adsorbate-free Cu (111) facet, surface Cu atom (bonded to H and 9 Cu, and to Si of the adsorbate; 0.1 Å above the adsorbate-free surface's top heavy atom) beside reacted SiH3(NiPr2) (split into C6H16NSi (on Cu) and H (on Cu)), coverage 1.14 per nm²
functional: RPBE ΔSCF on r²SCAN+rVV10 geometries
remark: its lab check passed, but had no case like this; other products may be lower
copper 2p3/2 electron binding energy below the Fermi level after calibration against a single experimental peak: 933.14 eV
binding energy offset of the copper 2p3/2 photoemission peak from the substrate's own peak: 0.33 eV